Simulation summary

Formula	Symmetry	Method	Result	measured
In2NAs	P-4m2	PET-OMAD-S (machine-learned potential)	Hill-averaged shear modulus G_H 36.07 GPa; isotropic Young's modulus in the Voigt–Reuss–Hill (VRH) scheme 94.54 GPa; elastic tensor component C11 150.9 GPa; elastic tensor component C12 35.48 GPa; elastic tensor component C13 62.23 GPa; elastic tensor component C33 126.9 GPa	-
zinc-blende InP	F-43m, no. 216	PBE+D3(BJ)	Hill-averaged shear modulus G_H 31.42 GPa; isotropic Young's modulus in the Voigt–Reuss–Hill (VRH) scheme 81.22 GPa; elastic tensor component C11 91.82 GPa; elastic tensor component C12 51.93 GPa; elastic tensor component C44 42.61 GPa	shear modulus = 33 GPa, Young's modulus = 93.8 GPa (zincblende, isotropic polycrystal average), C11 = 102.2 GPa (single crystal, 298 K), C12 = 57.6 GPa (single crystal, 298 K), C44 = 46 GPa (cubic ZnS structure)